{"formula": "bare Re(0001) surface", "case": "ordered monolayer of the amine C18H39N (R-NH2 → RNH2*, R = octadecyl), surface density 4.36 molecules per nm², 2 in each cell", "xc": "BEEF-vdW on rev-vdW-DF2 geometries", "remark": "not checked against measurements", "SAM formation energy per molecule vs the unfunctionalized surface and gas-phase precursor (negative if exothermic) [eV]": -1.71, "Φ_bare [eV]": 5.23}
{"formula": "α-cristobalite SiO2(101) surface with 4.9 single silanol groups per nm²", "case": "band of the C-C stretch of CH2 bonded to two C (mixed with the rock of CH2 bonded to two C; the 2nd highest in wavenumber of 4 such; one mode per cell) at the reacting site after the step O-H* + Ir(EtCp)(cod) → O-Ir(cod)* + EtCpH (cod = 1,5-cyclooctadiene), 1.6 nm² per periodic cell", "xc": "r²SCAN+rVV10", "remark": "not checked against measurements; the product may have lower forms", "out-of-plane IR intensity per cell [km/mol]": 8.9}
{"formula": "H-terminated 4H-SiC(000-1) (one H per top C) with 9.2 H per nm² replaced by F", "case": "removal of one surface atom as SiF4(g), 0.98 nm² slab cell", "xc": "rev-vdW-DF2//r²SCAN+rVV10", "remark": "not checked against measurements; a rebuilt layer, which a real surface needn't reach; an upper bound; its electronic state is in doubt; on the hexagonally stacked one of this polytype's two terraces; this coverage is unstable against its neighbours, or a lower structure was missed", "ΔE_rem (minimum over sites found, any ligands supplied by the surface) [eV]": 8.50}
{"formula": "HfZrO4 (HZO)", "sg": "Pc", "case": "Ta_Hf–La_Zr center, polar orthorhombic phase, Hf and Zr in alternate (001) planes, charge -1, spin 1/2, about C1 symmetry, nucleus: O with 1 Ta at 2.05 Å, 1 Zr at 2.15 Å and 1 Hf at 2.17 Å, 2.05 Å from the atom with the most spin", "xc": "r²SCAN on HSE06 geometries", "quadrupolar coupling constant χ of oxygen-17 [MHz]": 2.42, "net spin within the atom's Voronoi cell [electrons]": 0.038}
{"formula": "SiH2Cl adsorbed on Si-terminated IrSi(011) (axes b < a < c) precovered with 4.4 PF3 per nm²", "case": "slab cell with a surface area of 1.57 nm²", "xc": "r²SCAN+rVV10//rev-vdW-DF2", "remark": "the same calculation in rev-vdW-DF2 missed its lab check on clean surfaces", "E_form (ref. SiH4(g), HCl(g), H2(g)) [eV]": -1.74, "ΔE_ads relative to the clean surface (positive = weaker adsorption) [eV]": 0.95}
{"formula": "phosphosilicate glass with one P to eight Si (modelled as Si32P4O74)", "case": "reaction P=O + H2 → P(H)-OH of one molecule with one P=O bond, at one 1.45 Å bond picked as typical, with the attacked P bonded to O at 1.45, O at 1.55, O at 1.58 and O at 1.58 Å, and the double bond's O to 1 P", "xc": "PBE0-D3(BJ) on r²SCAN+rVV10 geometries", "remark": "barely checked against measurements; the glass is a bond-switching model; probably about 0.2 eV too low, to judge by coupled cluster on molecules", "reaction barrier measured from the free molecule and the empty glass [eV]": 2.17, "ΔE‡ relative to the molecule's lowest minimum beside the bond [eV]": 2.31}
{"formula": "bare Rh(111) surface", "case": "ordered monolayer of the carboxylic acid C13H10O2 (R-COOH → RCOO* + ½ H2, R = biphenyl-4-yl), surface density 3.22 molecules per nm², 1 in each cell", "xc": "BEEF-vdW on rev-vdW-DF2 geometries", "remark": "this kind of calculation missed its lab check; such changes were mostly too negative", "work function shift relative to the uncoated surface [eV]": -1.24}
{"formula": "reaction SiH4* → SiH3* + H* on Si-terminated PtSi(011) (axes b < a < c) precovered with 10.1 F per nm²", "case": "slab cell with a surface area of 1.58 nm²", "xc": "rev-vdW-DF2", "remark": "this method missed its lab check on clean surfaces' barriers; the layer has a lower arrangement that the search missed; the surface itself rearranges; counts from the reactant's rearranged layer; the top may be too high, as its layer is in a higher form than the reactant's; may include a further rebuilding of the surface; the barrier may be too low, as DFT didn't follow the whole path; it binds differently on the clean surface", "TS energy shift, covered minus clean surface, gas-referenced [eV]": 0.53}
{"formula": "N(ads) on bare Nb(110), atomic adsorption", "case": "θ = 0.81 nm⁻²", "xc": "r²SCAN+rVV10", "remark": "this method missed its lab check", "electronic adsorption energy ΔE_ads, exothermic negative [eV]": -7.73, "adsorption energy relative to ½ N2 [eV]": -2.93}
{"formula": "layered hexagonal (held flat) AlN with Mg on 25% of the cation sites and Zr on 25% of the cation sites, with the dopants confined to every second basal plane", "case": "fully relaxed Al24Mg12Zr12N48 supercell", "xc": "HSE06 on r²SCAN+rVV10 geometries", "remark": "not checked against measurements", "valence band offset relative to the wurtzite phase (anion-aligned) [eV]": -0.20, "conduction band minimum relative to that of the wurtzite phase, anion-aligned [eV]": 0.35}
{"formula": "hexagonal La2O3", "sg": "P-3m1", "case": "Si on La's site next to Zr on La's site, charge +1, spin 1/2, about Cs symmetry, nucleus: Zr with 5 O at 2.04 to 2.45 Å and 1 Si at 3.09 Å, part of the defect and with the most spin", "xc": "PBEsol on HSE06 geometries", "remark": "hardly checked against measurements for such a metal; this charge is never the stable one; the orbital term is left out, and may be large; the isotropic part lacks core polarization", "b(⁹¹Zr) (axial hf coupling, A∥ = a + 2b) [MHz]": -6.17}
{"formula": "missing O atom with H added, near the boundary of amorphous HfO2 on amorphous SiO2", "case": "0.8 Å from interface 1 on the amorphous SiO2 side", "xc": "DFT-r2SCAN", "remark": "one site in one model; includes a wider rearrangement of the stack; the same calculation in HSE06 missed its lab check", "E(+1/-1) − E_V, with E_V of amorphous HfO2 [eV]": 2.86}
{"formula": "Ta", "sg": "Im-3m", "case": "Au on Ta's site at the 1/2⟨111⟩ screw dislocation, Burgers vector 1/2⟨111⟩, line along ⟨111⟩, one defect per 8.5 Å of line", "xc": "r²SCAN on PBEsol geometries", "remark": "this method missed its lab check; only the best place tried, as it's hardly bound or is repelled", "binding energy to the dislocation (positive = attractive) [eV]": -0.09}
{"formula": "hydroxylated MgO(111), with 13.1 bridging OH per nm²", "case": "Cl atom (bonded to B; accepting 2 H bonds from O; one of 3 alike) of intact adsorbed BCl3, coverage 1.09 per nm²", "xc": "r²SCAN ΔSCF on r²SCAN+rVV10 geometries", "remark": "not checked against measurements; a bond of the surface opens", "Cl 2p3/2 XPS chemical shift referenced to the Cl atom bonded to B in the free BCl3 molecule [eV]": -5.18, "initial-state contribution to the chlorine 2p3/2 chemical shift from chlorine bonded to boron in BCl3 vapour [eV]": -3.93, "final-state term of ΔBE(Cl 2p3/2) vs. gas-phase BCl3 (reference Cl bonded to B) [eV]": -1.25}
{"formula": "slab of GaN(0001) passivated with NH2 on ¾ of its uppermost Ga atoms and NH3 on the remaining ¼", "case": "etch step *Ga + *NH2 + HBr(g) → *Ga-Br + NH3(g) (HBr turning NH2 into NH3), 1.05 nm² slab cell", "xc": "r²SCAN+rVV10", "remark": "not checked against measurements; the polar slab has an unscreened field", "most favorable ΔE_r among the sites examined, with reactants and products both at infinite separation [eV]": -1.29, "reaction energy with products still adsorbed, relative to the separated reactants [eV]": -0.78}
{"formula": "corundum (alumina)", "case": "Y_Al–Ge_Al center, charge 0, spin 1/2, about C3 symmetry, nucleus: O with 4 Al at 1.86 to 2.00 Å, 4.73 Å from the atom with the most spin, mean of 3 alike", "xc": "r²SCAN on HSE06 geometries", "remark": "this charge is never the stable one", "quadrupolar coupling constant χ of oxygen-17 [MHz]": 2.41, "net spin within the atom's Voronoi cell [electrons]": 0.004}
{"formula": "O segregated at the Σ5 (310)[001] symmetric tilt grain boundary in bcc W", "case": "Γ = 1/0.79 atoms/nm²", "xc": "DFT-r2SCAN", "remark": "this method missed its lab check", "lowest segregation energy, referenced to an interstitial site in bulk W (negative values favour segregation) [eV]": -2.74}
{"formula": "monoclinic hafnium oxide", "case": "Va_O–Va_Hf center, oxygen site having 3 hafnium neighbours, mean distance 2.08 Å, excess of spin-up over spin-down worth 0 μB at charge 0 and 1 μB at charge -1, charge 0 relaxed to a metastable form", "xc": "DD-r²SCAN", "remark": "a lower electronic state was found; one charge is never the lowest (negative U); the carrier changes its orbital on the way; one vibration describes it poorly; the host also self-traps holes; such barriers missed their lab check, and real ones can be far lower", "classical h⁺ capture barrier (CCD curve crossing, q_initial = -1) [eV]": 0.51, "Marcus barrier for hole capture in charge state -1 [eV]": 0.18}
{"formula": "OsAl", "sg": "Pm-3m", "case": "Be_Os", "xc": "RPBE on r²SCAN geometries", "remark": "not checked against measurements", "solution energy of Be relative to bulk Be and bulk Os [eV]": 0.70}
{"formula": "amorphous 1:2:1 indium-gallium-zinc oxide", "case": "O atom (bonded to 2 In, 1 Ga and 1 Zn; 2.93 Å from the defect) at interstitial H (charge +1; as a hydroxyl; nearest metals Ga at 2.5 Å, In at 2.7 Å, In at 3.0 Å, Zn at 3.0 Å and Ga at 3.1 Å)", "xc": "LAK on r²SCAN geometries", "remark": "such values missed their lab check; a learned potential made the glass", "oxygen-17 quadrupolar coupling C_Q [MHz]": -2.05}
{"formula": "amorphous oxide of In and Ga in the atomic ratio 1:5", "case": "Ga atom (neighbours O at 1.84, 1.85, 1.90 and 1.91 Å; nearest metal Ga at 3.07 Å; 3.9 Å from the defect) at an O vacancy holding one H (charge 0; as H on metal; the missing O was bonded to 1 In and 2 Ga; nearest metals Ga at 1.8 Å, Ga at 2.2 Å, In at 2.2 Å, Ga at 2.9 Å and Ga at 3.3 Å)", "xc": "LAK on r²SCAN geometries", "remark": "not checked against measurements; a learned potential made the glass; it may ionize in a larger cell; the isotropic part lacks core polarization; this form is never the stable one in HSE06", "Fermi contact term of the ⁶⁹Ga nucleus [MHz]": 111, "gallium-69 principal hyperfine value of least magnitude [MHz]": 100, "⁶⁹Ga HFC tensor principal value of intermediate magnitude [MHz]": 102, "⁶⁹Ga hyperfine coupling A_zz (largest-magnitude principal value) [MHz]": 130}
{"formula": "amorphous 4:1:1 indium-gallium-zinc oxide", "case": "Ga atom (neighbours O at 1.87, 1.90, 1.92 and 2.01 Å; H at 1.78 Å; nearest metal Ga at 3.13 Å; 1.78 Å from the defect) at an O vacancy with one H 4.2 Å away (charge -1; as H on metal; the missing O was bonded to 1 In and 2 Ga; the metals nearest to the vacant site are Zn at 1.7 Å, In at 1.8 Å, In at 2.3 Å, In at 2.4 Å and Ga at 3.5 Å)", "xc": "DFT-r2SCAN", "remark": "not checked against measurements; a learned potential made the glass; metals trap two of the electrons, and in HSE06 such forms are almost never as stable as charge +1; without the cell's charged background, about 0.2 eV higher per unit of positive charge; with the core hole its sign may differ", "initial-state contribution to the Ga 1s binding energy shift from the average over Ga atoms in the defect-free film [eV]": 0.07, "Ga 1s binding energy shift in the initial-state approximation, relative to the same atom without the defect [eV]": 0.22}
{"formula": "m-zirconia", "case": "Sr_Zr–C_O center, charge +2, at a 3-fold site of O, C1 symmetry, local vibrational mode: the 3rd highest of 3", "xc": "HSE06 at r²SCAN's lattice", "remark": "its lab check passed, but had no case like this; the structure may be metastable in r2SCAN", "ω_harm [1/cm]": 865}
{"formula": "interstitial O near the a-SiO2/a-InGaZnO4 interface (model 2)", "case": "layer: amorphous SiO2, distance from interface 2: 1.1 Å, bonded atoms: 1 In + 1 O (charge +1), 3 In (charge -2)", "xc": "TASK", "remark": "one site in one model; the glass itself may hold the carrier; the defect moves or rebonds away from this site; its depth differs with its charge; the same calculation in HSE06 missed its lab check", "E(+1/0) − E_V, with E_V of amorphous InGaZnO4 [eV]": 0.30}